DFT results

1. tetragonal perovskite BaTiO3, strained +3.6% in shear between [110] and [001]: PBE0 (remark: doubtful: the cells may differ in a second way, such as a distortion that only some of them made, so their differences needn't come from the stated change) calculated energy gap 4.3 eV; vs measured: unstrained BaTiO3 (tetragonal, P4mm): band gap 3.2 eV (approximate)